First-principles data

Task: estimate the r2SCAN result for In2Al6Sb5As3 (space group #156).
Answer: photon energy at which the absorption coefficient reaches 10 μm⁻¹ 2.459 eV, power reflection coefficient at 589 nm 34.03 %, index of refraction at 589 nm 3.787, extinction coefficient at 589 nm 0.220 and extinction coefficient at 193 nm 2.387

Task: estimate the PBEsol result for PdIn6 (space group P4/mmm).
Answer: electronic density of states near the Fermi level (within about 0.2 eV) 0.502 states/eV per atom

Q: What does PET-MAD-S 1.6 (machine-learned potential) give for YAu2GaAl (space group #129) (+1.6% (001) biaxial strain)?
A: The strain energy is 3.269 meV/atom and the average in-plane stress (tensile positive) is 1.712 GPa.

Task: estimate the SevenNet-0 (machine-learned potential) result for Cd3Hg4Se2Te5 (space group #160).
Answer: min. optical phonon freq. at Γ (imag. as negative) 12.50 1/cm

Q: What does rev-vdW-DF2 give for alpha-N (space group Pa-3) (-3.6% uniaxial strain along [110], other dimensions held)?
A: The strain energy is 1.377 meV/atom and the tension-positive uniaxial stress is -0.122 GPa.

Task: estimate the PBEsol result for Mo5Ni6Al (space group #71).
Answer: electronic density of states near the Fermi level (within about 0.4 eV) 0.941 states/eV per atom

Task: estimate the PBEsol result for CoPdFe6Pt2Ni6 (space group #8).
Answer: V/N 11.7 A^3/atom

Task: estimate the SevenNet-l3i5 (machine-learned potential) result for RuIr4Ni (space group Amm2).
Answer: min. optical phonon freq. at Γ (imag. as negative) 65.74 1/cm

Task: estimate the G0W0+BSE result for cristobalite-type germanium dioxide (space group #92) (ε = -2.4% along [110], all other strain components zero).
Answer: Eb^exc of the direct-exciton ground state 0.805 eV and refractive index at 589 nm including excitonic effects 1.739
Experiment gives unstrained GeO2 (amorphous) a refractive index of 1.607 (at 589 nm).

Task: estimate the r2SCAN-L result for Pb5ZnSTe5 (space group #156).
Answer: V/N 40.7 A^3/atom

Q: What does r2SCAN give for Ca2MoRuO6 (space group #12) (remark: doubtful)?
A: The electronic density of states near the Fermi level (within about 0.2 eV) is 0.497 states/eV per atom.

Q: What does MACE-MPA-0 (machine-learned potential) give for WOs3 (space group #59)?
A: The V/N is 14.8 A^3/atom.

Task: estimate the r2SCAN result for Ni2Au2In3Sn (space group Pmm2) (remark: doubtful: it includes the strain energy of another functional's geometry).
Answer: heat of formation -0.14 eV atom⁻¹

Task: estimate the AM05 result for KAg3ZrSe2S2 (space group Cmm2) (+3% biaxial strain in the (001) plane, other dimensions held).
Answer: calculated minimum direct energy gap 2.045 eV

Q: What does SevenNet-0 (machine-learned potential) give for Si3GeC6 (space group #8) (-2.4% uniaxial deformation along [100])?
A: The V/N is 9.5 A^3/atom.

Q: What does PET-OMat-S (machine-learned potential) give for La3FeAl2O9 (space group #65) (-1.6% uniaxial deformation along [010])?
A: The V/N is 11.1 A^3/atom.